Calculated properties

crystal	space group	system	method	remark	result
ZrCoZn4	Pmma	neutral Co vacancy, 24-atom cell	hybrid DFT (HSE06)	-	DOS within ~0.4 eV of EF 0.369 states/eV per atom
Rb2Cu2Mn2TeS3	#5	-	hybrid DFT (HSE06)	not the ground state	volume per atom 24.5 A^3/atom